First-principles data

r2SCAN gives MnV2O4 in I4_1/amd (remark: not the ground state) a lattice constant a of 6.003 Å and a lattice constant c of 8.487 Å.

HSE06 predicts that Sb on the Te site (Sb_Te) (site 3 of 4) in ordered Hg0.4Zn0.6Se0.2Te0.8 in Cm (1 in 12) (remark: doubtful: it includes the strain energy of another functional's geometry) has a substitution energy of 1.65 eV.